HSE run on F on O's site in amorphous Ga2O3, at an O site originally bonded to Ga at 1.82 Å, Ga at 1.87 Å, Ga at 2.16 Å (remark: a learned potential made the glass; not checked against measurements; one site in one model) finished: transition level below conduction band (+1/-1) = -0.01 eV